Simulation summary

compound, space group, system, theory, remark, result
TiFe2In intermetallic, "P4/mmm, tetragonal", "(110) facet, t_film = 4.2 Å", BEEF-vdW, doubtful, net magnetization 0.67 Bohr magnetons per atom
Co3Cu intermetallic, "R-3m, rhombohedral", "(11-20) facet, t_film = 4.9 Å", DFT-PBEsol, doubtful, spin polarisation near the Fermi level -62.56 %
Sc5CN4, "I4/m, tetragonal", "(110) facet, t_film = 10.1 Å", rVV10, -, electronic DOS in a window of about ±0.2 eV centered on the Fermi energy 0.309 states/eV per atom
Sc2HfIr2 intermetallic, "P-3m1, trigonal", "neutral B interstitial, simulation box of 45 atoms", DFT-HSE06, -, electronic DOS in a window of about ±0.4 eV centered on the Fermi energy 0.492 states/eV per atom
Ti2TaNb3 intermetallic, "P-1, triclinic", "(010) facet, t_film = 5.3 Å", DFT-HSE06, -, calculated band-gap energy 0.00 eV
rutile RuO2, -, -, PBEsol+DMFT, -, maximum PM-phase persistent d-shell moment 0.680 μB; largest instantaneous d-shell moment m_inst 1.673 μB
La2Zn4Ga3Sn, P-4m2, -, DFT-r2SCAN, -, electronic DOS in a window of about ±0.4 eV centered on the Fermi energy 0.264 states/eV per atom
CaCu2O3, Pmmn, "F substituting for O (4-fold site), 1 in 24", DFT-PBEsol, -, substitution energy E_sub -0.63 eV
ScVAu4 intermetallic, "P4/mmm, tetragonal", -, DFT-r2SCAN, -, ΔHf -0.51 eV atom⁻¹
CdZnSe2, C2, "neutral Zn vacancy (site 1 of 3), 36-atom cell", r2SCAN+D3(BJ)-ATM, "doubtful: the moment doesn't fit the electron count, so bands are partly filled on this k-mesh", total spin moment ms of the cell 1.087 μB; largest on-site spin moment 0.187 μB
KO3Br, R3m, "(11-20) surface, 8.9 Å film", DFT-PBEsol, -, calculated smallest valence-to-conduction band gap at the same k-point 4.109 eV
CaYSc2Se4, P2/m, "neutral Y-on-Ca antisite, 32-atom cell", DFT-HSE06, -, electronic DOS in a window of about ±0.4 eV centered on the Fermi energy 0.437 states/eV per atom
Y5CS5, C2/m, "(100) surface, 17.2 Å film", DFT-r2SCAN, -, work function φ 3.18 eV
YCo2BGe, "I4mm, tetragonal", "(100) facet, t_film = 5.6 Å", r2SCAN+rVV10, -, electronic DOS in a window of about ±0.2 eV centered on the Fermi energy 0.738 states/eV per atom
Al4PAs2Sb, "I-42m, tetragonal", "(100) facet, t_film = 11.5 Å", SG4, -, surface energy γ 1.04 J/m2
Mg2HfPd9 intermetallic, "P4/mmm, tetragonal", "Zn-on-Mg substitution, 1 out of 4", BEEF-vdW, -, electronic DOS in a window of about ±0.4 eV centered on the Fermi energy 0.794 states/eV per atom
titanium molybdenum gallium carbide TiMo3Ga2C2, "P3m1, trigonal", "Nb-on-Mo substitution (site 2 of 3), 1 out of 12", DFT-r2SCAN, -, electronic DOS in a window of about ±0.4 eV centered on the Fermi energy 0.469 states/eV per atom
In7P6Sb, R3m, "neutral Sb interstitial, 42-atom cell", DFT-r2SCAN, -, maximum atomic displacement in the host lattice 0.842 Å
CsSnFBr2, P21/m, "(010) surface, 6.6 Å film", vdW-DF3-opt1, "doubtful: the cells may differ in a second way, such as a distortion that only some of them made, so their differences needn't come from the stated change", ionization energy 5.94 eV
gold bismuth arsenide AuBiAs, "P2_13, cubic", "(001) facet, t_film = 6.6 Å", BEEF-vdW, -, ionization energy 4.78 eV
Li2SO4, "Cmcm, orthorhombic", "neutral vacant S site, 42-atom supercell, referenced to the pure elements", MACE-MPA-0 (machine-learned potential), -, defect formation enthalpy ΔHf 8.70 eV
TaMnRh6 intermetallic, "P4/mmm, tetragonal", -, AM05, -, calculated band-gap energy 0.00 eV
TiPdAu2 intermetallic, "Pmmn, orthorhombic", "(001) facet, t_film = 9.9 Å", DFT (LDA), -, calculated band-gap energy 0.00 eV
Sr8Pd5Au intermetallic, "I-4, tetragonal", "Ba-on-Sr substitution (next to 1 Au and 2 Pd), 1 out of 16", r2SCAN+SOC, -, electronic DOS in a window of about ±0.4 eV centered on the Fermi energy 0.465 states/eV per atom
CsKAu2 intermetallic, "P4/mmm, tetragonal", -, DFT-r2SCAN, -, volume per atom 35.2 Å^3/atom
RbScPo2, "R-3m, rhombohedral", -, LC-ωPBE, -, volume per atom 35.7 Å^3/atom
AlBiS2, R-3m, "(11-20) surface, 5.2 Å film", r2SCAN+SOC, -, calculated smallest valence-to-conduction band gap at the same k-point 0.302 eV
Mg2Ru2Sn, -, "(100) film, about 10 Å thick (on the ordered crystal's own axes), with Ag for the outermost Mg", DFT-HSE06, "doubtful: the cells may be in different spin or electronic states, so their differences needn't come from the stated change", work function φ 4.30 eV
Mn2FePdNi8 intermetallic, "Amm2, orthorhombic", "neutral vacant Ni site (site 3 of 5), simulation box of 24 atoms", DFT-r2SCAN, -, average outward displacement of the defect's nearest neighbors -0.016 Å; maximum atomic displacement in the host lattice 0.095 Å
Co3RhAs4P4, "P1, triclinic", -, DFT-HSE06, -, average distance d_avg from Co to the 7 nearest atoms 2.343 Å
LiBC, "P-6m2, hexagonal", -, DFT-HSE06, -, volume per atom 7.6 Å^3/atom
ZrBi intermetallic, "P4/nmm, tetragonal", "(101) facet, t_film = 13.4 Å", rMS-RPBEl, doubtful: it includes the strain energy of another functional's geometry, surface energy γ 1.04 J/m2